{"compound": "clean Mo(110) vs. a-Si3N4 bearing 4.3 NH2/nm² and 4.3 NH/nm²", "system": "initial uptake of Mo(CO)6 after the inhibitor HCOOH (100 Pa; a full layer wherever it stays), partial pressure of the precursor: 10 Pa", "method": "transition-state theory on optB88-vdW//r2SCAN+rVV10 (no better than guessing on published processes)", "remark": "r2SCAN+rVV10 missed its lab check on sticking probabilities; first steps on ideal surfaces, not a film's selectivity; one patch of a glass that a learned potential made; the slab has a lower form; this approach missed its lab check on selectivity; uptake on Si3N4 may be too high", "decadic logarithm of the uptake rate ratio r(Mo(110))/r(Si3N4) at 150 °C": -8.4, "decadic logarithm of the uptake rate ratio r(Mo(110))/r(Si3N4) at 250 °C": -7.4}